Calculated properties

Calculations on the (001) surface of sylvite (KCl) (6.2 Å thin film) with r2SCAN meta-GGA (remark: doubtful: it includes the strain energy of another functional's geometry) yield a surface energy of 0.15 J/m². In experiments on the (001) surface of KCl (Fm-3m), the surface energy is 0.11 J/m² (single crystal, (001) face, 298 K, in air, cleavage). With r2SCAN meta-GGA, we obtain for ZrTiGeSi3 in C2 a volume of 15.8 Å³ per atom.